Simulation summary

Compound & Space group & Functional & Remark & Result \\
\hline
Ti₂ZnO & Cmcm & r²SCAN & the magnetic order is undecided & maximum local magnetic moment 0.38 μB; saturation magnetic polarisation J_s 0.00 T; magnitude of the spin polarization at the Fermi level 0.00 %; energetic preference for ferromagnetism over the lowest-lying alternative ordering -3 meV per magnetic atom \\
Sn₃VMo₃SbO₁₆ & Cmm2 & r²SCAN & - & maximum local magnetic moment 1.23 μB; saturation magnetic polarisation J_s 0.00 T; magnitude of the spin polarization at the Fermi level 61 %; energetic preference for ferromagnetism over the lowest-lying alternative ordering -12 meV per magnetic atom \\
TiNbN₂ & P6₃/mmc & r²SCAN & the magnetic order is undecided & maximum local magnetic moment 0.23 μB; saturation magnetic polarisation J_s 0.10 T; magnitude of the spin polarization at the Fermi level 3 %; energetic preference for ferromagnetism over the lowest-lying alternative ordering -1 meV per magnetic atom \\
GdGaO3 & Pnma & r²SCAN & - & maximum local magnetic moment 6.86 μB; saturation magnetic polarisation J_s 0.00 T; energetic preference for ferromagnetism over the lowest-lying alternative ordering -2 meV per magnetic atom \\
RbMnZnAs₂ & Pnma & r²SCAN & - & maximum local magnetic moment 3.84 μB; saturation magnetic polarisation J_s 0.00 T; magnitude of the spin polarization at the Fermi level 0.00 %; energetic preference for ferromagnetism over the lowest-lying alternative ordering -8 meV per magnetic atom \\
Mn₂BiTe & Pmma & r²SCAN & - & maximum local magnetic moment 4.25 μB; saturation magnetic polarisation J_s 0.00 T; magnitude of the spin polarization at the Fermi level 0.00 %; energetic preference for ferromagnetism over the lowest-lying alternative ordering -9.5 meV per magnetic atom \\
NiPd₅ & Cmmm & r²SCAN & - & maximum local magnetic moment 1.26 μB; saturation magnetic polarisation J_s 0.37 T; magnitude of the spin polarization at the Fermi level 45 % \\
Cs₂Rb & P4₂/mnm & r²SCAN & - & maximum local magnetic moment 0.03 μB; saturation magnetic polarisation J_s 0.00 T; magnitude of the spin polarization at the Fermi level 0.00 % \\
Co₅Pt₄ & C2/m & r²SCAN & - & maximum local magnetic moment 2.15 μB; saturation magnetic polarisation J_s 1.10 T; magnitude of the spin polarization at the Fermi level 61 %; energetic preference for ferromagnetism over the lowest-lying alternative ordering 29.4 meV per magnetic atom \\
CoAu₂Ge₂ & P-3m1 & r²SCAN & the magnetic order is undecided & maximum local magnetic moment 1.15 μB; saturation magnetic polarisation J_s 0.00 T; magnitude of the spin polarization at the Fermi level 0.00 %; energetic preference for ferromagnetism over the lowest-lying alternative ordering -4 meV per magnetic atom \\
LiVSiO₄ & Pnma & HSE & the magnetic order is undecided & maximum local magnetic moment 1.56 μB; saturation magnetic polarisation J_s 0.34 T; energetic preference for ferromagnetism over the lowest-lying alternative ordering 0.0 meV per magnetic atom \\
Rb₃GdSc₂O₆ & P6₃22 & r²SCAN & the magnetic order is undecided & maximum local magnetic moment 6.85 μB; saturation magnetic polarisation J_s 0.44 T; energetic preference for ferromagnetism over the lowest-lying alternative ordering 0.0 meV per magnetic atom \\